Calculated properties

the reaction NH3* → NH2* + H* on Mo(110) precovered with 2.3 (Cp) per nm², 1.75 nm² cell | harmonic transition-state theory on rev-vdW-DF2 (remark: this method missed its lab check on clean surfaces' barriers; any barrier to entering the layer is left out) | log10 of the reactive sticking coefficient at 300 °C, neglecting site blocking by the layer -0.7
dissociation of adsorbed C2H2 into 2 adsorbed CH on Rh(111) with 3.0 preadsorbed CHC per nm², 1.01 nm² cell | harmonic transition-state theory on RPBE//rev-vdW-DF2 (remark: any barrier to entering the layer is left out) | log10 of the reactive sticking coefficient at 300 °C, neglecting site blocking by the layer 0.0
splitting of adsorbed CO into carbon and oxygen adatoms on the (0001) surface of ruthenium precovered with 5.9 CO per square nanometer, 1.02 nm² cell | harmonic transition-state theory on r2SCAN+rVV10//rev-vdW-DF2 (remark: the same calculation in rev-vdW-DF2 missed its lab check on clean surfaces' barriers; any barrier to entering the layer is left out) | log10 of the reactive sticking coefficient at 300 °C, neglecting site blocking by the layer -3.5